First-principles data

* ZrHfCa₂S₆ [R3, rhombohedral]: PET-MAD-S 1.6+D3(BJ) (machine-learned potential) formation energy -2.1 eV/atom
* Ge₂SbAuTe₅ [P3m1, trigonal]: DFT-LDA (remark: doubtful: it includes the strain energy of another functional's geometry) formation energy 0.0 eV/atom
* Ga₄C [R3̄m, rhombohedral]: PBE+D3 (remark: doubtful: it includes the strain energy of another functional's geometry) formation energy 0.3 eV/atom
* TiS3 [P21/m], sheet, 1 layer: optB88-vdW formation energy -1.2 eV/atom
* CuPt-ordered AlInP₂: r2SCAN meta-GGA (remark: doubtful: it includes the strain energy of another functional's geometry) formation energy -0.5 eV/atom
* AlIn₃P₄ [Amm2, orthorhombic]: PET-OMAD-S (machine-learned potential) formation energy -0.3 eV/atom
* chalcopyrite MgSiAs2 [I-42d]: PBE+D3 formation energy -0.3 eV/atom
* W₄As₃Te₂I₃ [Pm, monoclinic], 2D sheet, 1-layer: PBE+D3(BJ) formation energy 0.2 eV/atom